Calculated properties

Within HSE06, B2AsP (No. 115) is found to have a calculated direct gap Eg^dir of 2.00 eV and a calculated band gap with SOC of 1.76 eV.

Within r2SCAN, CaTmCuSe3 (No. 63) (remark: 4f levels left out) is found to have a calculated direct gap Eg^dir of 1.56 eV.

Within HSE06, NiZrF6 (R-3) is found to have a calculated direct gap Eg^dir of 6.50 eV.

Sm4N2S3 (No. 12) was studied in HSE06 (remark: 4f levels left out), where its calculated direct gap Eg^dir equals 2.16 eV.

Within r2SCAN+rVV10, C25H32N2O7 (No. 1) is found to have a calculated direct gap Eg^dir of 4.20 eV.

Ba2InTiSe5 (No. 36) was studied in HSE06, where its calculated direct gap Eg^dir equals 2.00 eV.

LiThNS (No. 129) was studied in HSE06, where its calculated direct gap Eg^dir equals 3.28 eV, its calculated band gap with SOC equals 3.06 eV and its calculated Eg^dir (with SOC) equals 3.17 eV.

double perovskite La2CuIrO6 (No. 2) was studied in HSE06, where its calculated direct gap Eg^dir equals 0.83 eV.

monoclinic dilithium hexafluorozirconate (No. 14) was studied in HSE06, where its calculated direct gap Eg^dir equals 8.66 eV and its calculated band gap with SOC equals 8.60 eV.

TiVMo2O6 (No. 146) was studied in r2SCAN+U, where its calculated direct gap Eg^dir equals 1.32 eV.

Within HSE06, C14H15Cl2NS (P-1) is found to have a calculated direct gap Eg^dir of 4.48 eV and a calculated band gap with SOC of 4.39 eV.

Within HSE06, ZnBrF (No. 14) is found to have a calculated direct gap Eg^dir of 5.19 eV and a calculated band gap with SOC of 5.04 eV.

barium metasilicate (No. 15) was studied in r2SCAN, where its calculated direct gap Eg^dir equals 5.21 eV.

Within HSE06, SrYAgS3 (No. 62) is found to have a calculated direct gap Eg^dir of 2.67 eV and a calculated band gap with SOC of 2.67 eV.

Within HSE06, Ba2NiNpS5 (No. 36) is found to have a calculated direct gap Eg^dir of 1.99 eV.

Na3SmTm2O6 (No. 12) was studied in HSE06 (remark: 4f levels left out), where its calculated direct gap Eg^dir equals 5.79 eV.